Simulation summary

According to HISS, an In dangling bond (backed by two P and one O) near the interface of Al2O3 on In-terminated InP(001) (0.4 Å into the InP from interface 2, the lower cation-terminated (001) face of InP against Al2O3, total charge +1, reaction: In-H → bare In + H in a nearby bond) (remark: one path at one site in one model; the atom ends bonded to another, not bare; the bonds that change differ from those named; the products have a lower arrangement; not checked against measurements) has a relative energy of the final state, referenced to the neutral passivated site and an InP VBM hole of -0.40 eV.